Calculated properties

* NaCaAsO$_{4}$ (I$\bar{4}$, no. 82): PET-OMat-S+D3(BJ) (machine-learned potential) elastic constant C44 10.55 GPa, Poisson's ratio (Hill average) 0.376, longitudinal speed of sound in a polycrystal 4.380 km/s, transverse speed of sound in a polycrystal 1.951 km/s, elastic Debye temperature 252.1 K
* LaZnGa$_{2}$Al$_{4}$ (P4/mmm, no. 123): PET-MAD-S 1.6 (machine-learned potential) elastic constant C44 40.71 GPa, Poisson's ratio (Hill average) 0.293, longitudinal speed of sound in a polycrystal 5.161 km/s, transverse speed of sound in a polycrystal 2.792 km/s, elastic Debye temperature 347.9 K
* LaPdGa2Si (I4mm): MACE-MPA-0 (machine-learned potential) elastic constant C44 45.92 GPa, Poisson's ratio (Hill average) 0.308, longitudinal speed of sound in a polycrystal 4.272 km/s, transverse speed of sound in a polycrystal 2.251 km/s, elastic Debye temperature 277.3 K
* Hf$_{4}$Si$_{3}$GeS$_{4}$ (I$\bar{4}$2m, no. 121): rVV10 elastic constant C44 85.51 GPa, Poisson's ratio (Hill average) 0.223, longitudinal speed of sound in a polycrystal 5.496 km/s, transverse speed of sound in a polycrystal 3.282 km/s, elastic Debye temperature 418.0 K
* Zr$_{2}$Sn$_{3}$S$_{4}$Se$_{6}$ (P3m1, no. 156): PET-OMat-S+D3(BJ) (machine-learned potential) elastic constant C44 10.27 GPa, Poisson's ratio (Hill average) 0.256
* Zr$_{3}$MoCu$_{2}$ (P4/mmm, no. 123): PET-OMat-S (machine-learned potential) elastic constant C44 31.55 GPa, Poisson's ratio (Hill average) 0.371, longitudinal speed of sound in a polycrystal 4.603 km/s, transverse speed of sound in a polycrystal 2.086 km/s, elastic Debye temperature 267.6 K
* HfTiMoPd (F$\bar{4}$3m, no. 216): HSE06 elastic constant C44 66.56 GPa, Poisson's ratio (Hill average) 0.305, longitudinal speed of sound in a polycrystal 5.124 km/s, transverse speed of sound in a polycrystal 2.712 km/s, elastic Debye temperature 353.9 K
* CrRh$_{4}$CuGa$_{2}$ (P4/mmm, no. 123): PET-OMat-S (machine-learned potential) elastic constant C44 110.6 GPa, Poisson's ratio (Hill average) 0.339, longitudinal speed of sound in a polycrystal 5.305 km/s, transverse speed of sound in a polycrystal 2.620 km/s, elastic Debye temperature 366.7 K
* Ta$_{4}$ZnGeC$_{2}$ (P$\bar{6}$m2, no. 187): PET-OMAD-S (machine-learned potential) elastic constant C44 124.2 GPa, Poisson's ratio (Hill average) 0.286, longitudinal speed of sound in a polycrystal 4.810 km/s, transverse speed of sound in a polycrystal 2.631 km/s, elastic Debye temperature 363.1 K
* SrLa2InN (P4/mmm): PET-OMat-S (machine-learned potential) elastic constant C44 36.49 GPa, Poisson's ratio (Hill average) 0.226, longitudinal speed of sound in a polycrystal 4.136 km/s, transverse speed of sound in a polycrystal 2.460 km/s, elastic Debye temperature 267.5 K
* Y2RuCo3 (R-3m): MACE-MPA-0 (machine-learned potential) elastic constant C44 31.65 GPa, Poisson's ratio (Hill average) 0.370, longitudinal speed of sound in a polycrystal 4.451 km/s, transverse speed of sound in a polycrystal 2.019 km/s, elastic Debye temperature 268.1 K
* Ga$_{4}$Al$_{2}$P$_{3}$As$_{3}$ (P$\bar{4}$m2, no. 115): GFN1-xTB (tight binding) elastic constant C44 37.69 GPa, Poisson's ratio (Hill average) 0.263, Vickers hardness (empirical estimate) 4.764 GPa, longitudinal speed of sound in a polycrystal 4.954 km/s, transverse speed of sound in a polycrystal 2.811 km/s, elastic Debye temperature 329.4 K